First-principles data

| Compound | System | Theory | Remark | Shortest Ti-Ru distance from the solute [Å] | Shortest Ti-Mo distance from the solute [Å] | Bader charge of the Ti solute [e] | Voronoi volume of the Ti solute [Å³] |
|---|---|---|---|---|---|---|---|
| Ti at the coincidence-site interface formed by joining Mo(110) to Ru(0001) | lowest-energy site, 1 solute per 1.05 nm², 15:16 coincidence of surface cells, 24.7° rotation, Ru strained 3% and 0.9% | r2SCAN | an idealized interface, with no sites tried inside the Ru | 2.55 | 2.73 | 1.28 | 16.0 |